Computed values

We ran r²SCAN-D4//ωB97X-D3(BJ) on Cl⁺ fragment ion production via e⁻ + RhCl(NH₂) → Rh(NH₂) + Cl⁺ + 2e⁻ in the gas phase (remark: not checked against measurements; a ground state's spin is unsure) and found that its thermodynamic energy threshold E_thr at 0 K is 16.62 eV.